Calculated properties

Substitutional W on the Ru site (WRu) in RuAl in Pm-3m, #221 was studied in PBEsol on r²SCAN geometries (remark: not checked against measurements), where its solution energy of W relative to bulk W and bulk Ru equals 1.45 eV.
Within optB88-vdW//rev-vdW-DF2, CH2C(O)CHC(C)O* → CH2C(O)CHCC* + O* on Ru(10-11) (remark: the same calculation in rev-vdW-DF2 missed its lab check) is found to have an activation energy (E_a) relative to the adsorbed reactant state of 0.93 eV.